Simulation summary

We ran r2SCAN with half a core hole on an O atom (neighbours Zn at 1.91 Å (which has 4 O), Zn at 1.96 Å (4 O), Zn at 2.01 Å (4 O), Zn at 2.24 Å (4 O)) in amorphous indium zinc oxide with an atomic In:Zn ratio of 1:5 (non-defective cell, melt-quench realization 4, spectrum broadened by 1 eV, photon energies calibrated using the experimental ZnO peak) (remark: not checked against measurements; a learned potential made the glass) and found that its peak cross-section of the O K-edge absorption (1st of 3 peaks) is 1.17 Mb, its peak cross-section of the O K-edge absorption (2nd of 3 peaks) is 0.48 Mb and its peak cross-section of the O K-edge absorption (3rd of 3 peaks) is 0.44 Mb.

When an O atom (neighbours Ga at 1.84 Å (which has 4 O), In at 2.09 Å (4 O), In at 2.14 Å (5 O); 2.75 Å from the defect) at an O vacancy (charge +2; the missing O was bonded to 2 In and 1 Ga; nearest metals In at 2.1 Å, In at 2.3 Å, Ga at 2.7 Å, Ga at 3.3 Å and Ga at 3.9 Å) in amorphous InGaZnO₄ with a low mass density of 4.75 g cm⁻³ (spectrum broadened by 1 eV, photon energies calibrated using the experimental ZnO peak) is calculated with r2SCAN with a full core hole (remark: not checked against measurements; a learned potential made the glass), the peak cross-section of the O K-edge absorption (1st of 3 peaks) is 0.84 Mb, the peak cross-section of the O K-edge absorption (2nd of 3 peaks) is 0.85 Mb and the peak cross-section of the O K-edge absorption (3rd of 3 peaks) is 0.44 Mb.

We ran LAK with a full core hole on r2SCAN geometries on an O atom (neighbours Ga at 1.89 Å (which has 4 O), Ga at 1.95 Å (5 O), Ga at 2.13 Å (5 O), In at 2.64 Å (6 O); 1.8 Å from the defect) at an O vacancy (charge +2; the missing O was bonded to 3 Ga; nearest metals Ga at 1.9 Å, Ga at 1.9 Å, Ga at 2.0 Å, Ga at 3.5 Å and Ga at 3.6 Å) in amorphous In-Ga oxide (In:Ga = 1:5) (1 eV broadening, energy scale calibrated to ZnO's measured peak) (remark: not checked against measurements; a learned potential made the glass) and found that its peak cross-section of the O K-edge absorption (1st of 3 peaks) is 1.53 Mb, its peak cross-section of the O K-edge absorption (2nd of 3 peaks) is 0.75 Mb and its peak cross-section of the O K-edge absorption (3rd of 3 peaks) is 0.36 Mb.

When an O atom (neighbours Ga at 1.80 Å (which has 4 O), Zn at 1.94 Å (4 O), In at 2.09 Å (5 O)) in amorphous In-Ga-Zn oxide (In:Ga:Zn = 1:4:1) (defect-free, quenched sample 5, 1 eV broadening, energy scale calibrated to ZnO's measured peak) is calculated with r2SCAN with half a core hole (remark: not checked against measurements; a learned potential made the glass), the peak cross-section of the O K-edge absorption (1st of 2 peaks) is 1.08 Mb and the peak cross-section of the O K-edge absorption (2nd of 2 peaks) is 0.94 Mb.